{"formula": "monoclinic ZnGaInO4", "sg": "P2/m", "case": "Re_Ga center, Ga and Zn ordered in rows, charge +3, spin 1/2, about Cs symmetry, nucleus: In with 6 O at 2.11 to 2.36 Å, 3.72 Å from the atom with the most spin, mean of 2 alike", "xc": "r2SCAN on HSE06 geometries", "remark": "the isotropic part lacks core polarization", "¹¹⁵In isotropic hyperfine constant [MHz]": 20.5, "anisotropic ¹¹⁵In hyperfine interaction constant b (A∥ = a + 2b) [MHz]": 1.36}
{"formula": "bixbyite In2O3", "case": "H_i-F_i pair, charge +1, spin 1/2, about C1 symmetry, nucleus: In with 5 O at 2.10 to 2.21 Å and 1 F at 2.14 Å, 4.38 Å from the atom with the most spin", "xc": "DD-PBE0 on HSE06 geometries", "remark": "the defect's images may have set the spin's place; the isotropic part lacks core polarization", "¹¹⁵In isotropic hyperfine constant [MHz]": -140, "anisotropic ¹¹⁵In hyperfine interaction constant b (A∥ = a + 2b) [MHz]": 5.04}